With HSE06, we obtain for wurtzite cadmium oxide a calculated band gap of 1.1 eV. In the lab, CdO (Fm-3m) shows an optical gap of 2.5 eV (direct).
With PBEsol, we obtain for GaVO4 [I-4] a formation energy of -2.2 eV per atom.
Calculations on Ni<sub>2</sub>Cu<sub>2</sub>Al [No. 139] (+1% biaxial strain in the (001) plane) with PET-OMat-S (machine-learned potential) yield a volume of 12 Å³ per atom.
With r2SCAN, we obtain for Hf<sub>3</sub>GeO<sub>8</sub> [No. 12] a mean distance from the Hf site to its 6 nearest neighbours of 2.083 Å.
With SevenNet-l3i5 (machine-learned potential), we obtain for YNi<sub>2</sub>Ga [No. 166] a lowest optical phonon at the zone centre (negative if imaginary) of 90.14 cm⁻¹.
With LDA, we obtain for MgSc2In [Fm-3m] a volume of 21 Å³ per atom.
Calculations on In<sub>2</sub>Al<sub>3</sub>Sb<sub>5</sub> [No. 119] with PET-OMAD-S (machine-learned potential) yield a shear modulus (Hill average) of 24.19 GPa, a Young's modulus (Hill average) of 61.61 GPa, an elastic constant C11 of 83.06 GPa, an elastic constant C12 of 17.14 GPa, an elastic constant C13 of 35.32 GPa and an elastic constant C33 of 66.72 GPa.
With MACE-MPA-0 (machine-learned potential), we obtain for Ca<sub>2</sub>TlInBr<sub>5</sub>Cl [No. 1] a shear modulus (Hill average) of 7.53 GPa, a Young's modulus (Hill average) of 19.89 GPa, a Poisson's ratio (Hill average) of 0.320, a longitudinal speed of sound in a polycrystal of 2.695 km/s, a transverse speed of sound in a polycrystal of 1.387 km/s and an elastic Debye temperature of 140.8 K.
With HSE06, we obtain for Mo3Rh2Co [P-6m2] a calculated band gap of 0.0 eV.
Calculations on Ba<sub>6</sub>ZrO<sub>8</sub> [No. 225] with r2SCAN (remark: without LO-TO splitting) yield a highest zone-center phonon of 543 cm⁻¹.
Calculations on NiAu<sub>2</sub>CuSn<sub>2</sub> [No. 71] (at 16 GPa) with PBEsol yield a volume of 16 Å³ per atom.
Calculations on tricalcium silicate [No. 215] with HSE06 yield a formation energy of -3.1 eV per atom. In the lab, Ca3SiO5 (hatrurite, R3m) shows a formation enthalpy of -700.6 kcal/mol.
Calculations on SrCa<sub>2</sub>Au<sub>3</sub> [No. 123] with r²SCAN+SOC yield a calculated band gap of 0.0 eV.
With r2SCAN, we obtain for Ge3HfO8 [C2/m] a calculated band gap of 2.7 eV.
With HSE03, we obtain for PdNi<sub>2</sub>Ga [No. 123] (remark: doubtful: it relaxed to a cell whose proportions differ from the given one's by over 8%) a calculated band gap of 0.0 eV.
With PBEsol, we obtain for Sr<sub>2</sub>Sc<sub>2</sub>O<sub>5</sub> [No. 123] (on the lattice of Ba2Sc2O5) a calculated smallest direct gap of 1.959 eV.